Simulation summary

Q: What does DFT (PBEsol) give for Ta5Bi (Cmmm)?
A: The DOS within ~0.4 eV of EF is 0.738 states/eV per atom and the highest zone-center phonon frequency of the computed cell is 185.0 1/cm.

Q: What does HSE06 hybrid DFT give for Sc2AlGa (Amm2, orthorhombic)?
A: The DOS within ~0.4 eV of EF is 0.667 states/eV per atom and the highest zone-center phonon frequency of the computed cell is 336.3 1/cm.

Task: estimate the mBEEF result for Zr2Nb2AlGa (Cmcm, orthorhombic).
Answer: DOS within ~0.4 eV of EF 0.779 states/eV per atom

Task: estimate the HSE06 hybrid DFT result for Ca2AgPtIn4 (Amm2, orthorhombic).
Answer: DOS within ~0.4 eV of EF 0.304 states/eV per atom and ΔE_mix vs. Cmcm CaPtIn2 and Cmcm CaAgIn2 12.53 meV atom⁻¹

Task: estimate the r2SCAN meta-GGA result for VTa2Nb2 (P-1, triclinic).
Answer: DOS within ~0.4 eV of EF 1.363 states/eV per atom

Q: What does vdW-DF-C09 give for Ba3Sr5Pb16 (Pm, monoclinic) (cell parameters taken from Ba3Sr5Sn16)?
A: The DOS within ~0.4 eV of EF is 0.467 states/eV per atom.

Q: What does AM05 give for NaTlFe2S4 (Cm, monoclinic) (remark: not the ground state; doubtful)?
A: The DOS within ~0.4 eV of EF is 0.753 states/eV per atom.

Q: What does OFR2 give for V2NiPt2Pd (Pmm2, orthorhombic)?
A: The DOS within ~0.4 eV of EF is 0.776 states/eV per atom and the ΔE_mix vs. Pmm2 V2Pt3Pd and Pmm2 V2Ni3Pd is -17.08 meV atom⁻¹.

Q: What does HSE12s give for TiMo3 (Immm, orthorhombic)?
A: The DOS within ~0.4 eV of EF is 0.688 states/eV per atom.

Task: estimate the r²SCAN+rVV10 result for WNbRuNi (P-1, triclinic) (remark: doubtful: the average over energy may be far from the value at the Fermi level itself, and can even change the other way).
Answer: DOS within ~0.4 eV of EF 0.709 states/eV per atom

Task: estimate the DFT (PBEsol) result for Ni4Sn5Ge3 (P-43m, cubic) (+1.6% axial strain in the [001] direction) (remark: doubtful).
Answer: DOS within ~0.4 eV of EF 0.383 states/eV per atom

Task: estimate the r2SCAN meta-GGA result for NbRu2In (I4/mmm).
Answer: DOS within ~0.4 eV of EF 0.232 states/eV per atom and highest zone-center phonon frequency of the computed cell 235.8 1/cm

Q: What does AM05 give for Co2PtNiAlSi (I212121) (-0.5% biaxial strain in the (100) plane)?
A: The DOS within ~0.4 eV of EF is 1.004 states/eV per atom.

Task: estimate the DFT (PBEsol) result for AlB2-type YB2 (P6/mmm).
Answer: DOS within ~0.4 eV of EF 0.351 states/eV per atom, Drude plasma energy ħω_p averaged over directions 5.272 eV, unscreened plasma energy in the basal plane 5.487 eV, ħω_p,c 4.813 eV, bulk resistivity × MFP, directional mean 11.24 10⁻¹⁶ Ω m² and in-plane ρλ product 10.19 10⁻¹⁶ Ω m²

Task: estimate the HSE06 hybrid DFT result for La6As2PSb3 (C2/m, monoclinic).
Answer: DOS within ~0.4 eV of EF 0.095 states/eV per atom and ΔE_mix vs. R-3m La2AsSb and R-3m La2PSb 1.099 meV atom⁻¹

Task: estimate the r²SCAN+D3(BJ) result for Ti2TaAl9 (Fmmm, orthorhombic).
Answer: DOS within ~0.4 eV of EF 0.322 states/eV per atom

Q: What does BEEF-vdW give for Ru2PdAl2 (Fmm2, orthorhombic)?
A: The DOS within ~0.4 eV of EF is 0.991 states/eV per atom.

Q: What does DFT (PBEsol) give for ScCoC2 (Amm2)?
A: The DOS within ~0.4 eV of EF is 0.432 states/eV per atom.

Q: What does vdW-DF-cx give for TaNiGe (Pnma, orthorhombic)?
A: The DOS within ~0.4 eV of EF is 0.556 states/eV per atom.

Q: What does LDA (VWN) give for HfTaPd10 (C2/m, monoclinic)?
A: The DOS within ~0.4 eV of EF is 0.541 states/eV per atom.

Task: estimate the SCAN result for ZrMoS4 (Pmmn, orthorhombic) (+1.2% axial strain in the [100] direction).
Answer: DOS within ~0.4 eV of EF 0.547 states/eV per atom

Q: What does r2SCAN meta-GGA give for WTi5C6 (P-6m2, hexagonal)?
A: The DOS within ~0.4 eV of EF is 0.357 states/eV per atom.

Q: What does M11-L give for Hf3TaS6Te2 (C2/m, monoclinic)?
A: The DOS within ~0.4 eV of EF is 0.399 states/eV per atom.

Task: estimate the r²SCAN-L result for Hf5TiS6 (P-62m, hexagonal) (biaxially strained by +2% in the (0001) plane, cell otherwise fixed).
Answer: DOS within ~0.4 eV of EF 0.155 states/eV per atom, E(ε) − E(0) 12.62 meV atom⁻¹ and average in-plane stress (tensile positive) 6.298 GPa

Q: What does HSE06+D3(BJ) give for Au3Ga3S3Te2Se (P31m, trigonal)?
A: The DOS within ~0.4 eV of EF is 0.295 states/eV per atom.

Q: What does DFT-LDA give for Zr5NbC2N4 (P-6m2, hexagonal)?
A: The DOS within ~0.4 eV of EF is 0.258 states/eV per atom.

Q: What does DFT (PBEsol) give for ScZr4 (I4/m)?
A: The DOS within ~0.4 eV of EF is 1.394 states/eV per atom, the Voigt–Reuss–Hill shear modulus is 33.95 GPa, the isotropic Young's modulus in the Voigt–Reuss–Hill (VRH) scheme is 90.17 GPa, the elastic tensor component C11 is 125.8 GPa, the elastic tensor component C12 is 60.82 GPa and the elastic tensor component C13 is 75.44 GPa.

Task: estimate the HSE06 hybrid DFT result for A15 Mo3Si (Pm-3n).
Answer: DOS within ~0.4 eV of EF 0.404 states/eV per atom

Task: estimate the rVV10 result for Sn4Te4SeS (P2/m, monoclinic).
Answer: DOS within ~0.4 eV of EF 0.522 states/eV per atom, Voigt–Reuss–Hill shear modulus 7.68 GPa, isotropic Young's modulus in the Voigt–Reuss–Hill (VRH) scheme 21.58 GPa, highest zone-center phonon frequency of the computed cell 155.6 1/cm, ΔE_mix vs. R-3m Sn2Te2Se and R-3m Sn2Te2S 1.616 meV atom⁻¹ and polycrystalline Poisson's ratio ν (Hill average) 0.405

Task: estimate the r²SCAN+D3(BJ) result for CsTaF3 (Pm-3m) (on the lattice of CsVF3) (remark: doubtful: a missing or small moment may come from starting with too little spin, or none).
Answer: DOS within ~0.4 eV of EF 0.809 states/eV per atom

Task: estimate the HISS result for Hf3FeCo2Pt6 (C2/m, monoclinic).
Answer: DOS within ~0.4 eV of EF 0.298 states/eV per atom, spin polarization ratio near the Fermi energy 16.58 % and maximum local spin moment 3.278 Bohr magnetons

Task: estimate the DFT-LDA result for TaNbAu3 (Cmcm, orthorhombic).
Answer: DOS within ~0.4 eV of EF 0.710 states/eV per atom